Calculated properties

Pca2₁ HfO2 with Ga on 9.38% and V on 9.38% of the cation sites, zero stress, one Hf26Ga3V3O64 special quasirandom structure (SQS) by DFT-r2SCAN (remark: not checked against measurements; uncertain, as one strain is very soft) -> Hill-averaged bulk modulus 80 GPa, isotropic aggregate shear modulus, (GV + GR)/2 47 GPa
O monovacancy close to the am-SiO2/beta-Ga2O3(-201) heterointerface, 6.1 Å into the β-Ga2O3 layer from interface 2, site with 4 gallium neighbours by DFT-HSE06 (remark: one site in one model; a metastable level; this method missed its lab check; includes rebonding) -> vertical level above valence band of β-Ga2O3 (charge +1 to 0) 3.81 eV, energy gained by relaxing the defect in charge state 0 from the geometry of charge state +1 1.22 eV, vertical level above valence band of β-Ga2O3 (charge 0 to +1) 1.21 eV, energy gained by relaxing the defect in charge state +1 from the geometry of charge state 0 1.38 eV, offset ΔQ of the potential energy minima in the configuration coordinate diagram, +1/0 4.6 amu^½ Å